Calculated properties

a mean-field microkinetic model on RPBE//rev-vdW-DF2 (worse than guessing on published processes) gives thermal ALD of W on W(110) from W(C6H6)2, then CH3CH2I, then H2 (doses: 10 Pa for 2 s then 100 Pa for 10 s then 100 Pa for 10 s, with 5 s purges) (remark: this model missed its lab check; the model has no sink for the precursor's carbon, so any that stays limits growth; no growth of W, with solid WC favoured; that may be false, as this functional puts deposition too far uphill) a net W gain per ALD cycle at a substrate temperature of 100 °C of 0.00 atoms/nm², a net W gain per ALD cycle at a substrate temperature of 200 °C of 0.00 atoms/nm², a net W gain per ALD cycle at a substrate temperature of 300 °C of 0.00 atoms/nm² and a net W gain per ALD cycle at a substrate temperature of 400 °C of 0.00 atoms/nm².